DFT results

| crystal | space group | system | method | calculated E_gap [eV] | measured |
|---|---|---|---|---|---|
| ZrTi3O8(100) slab | No. 65 | 9.9 Å slab | PBE0 | 3.73 | - |
| CuInTe2 | P-4m2 | sheet, 3 layers | PBE+D3(BJ) | 0.25 | bulk CuInTe2 (chalcopyrite, I-42d): band gap = 0.95 eV (298 K) |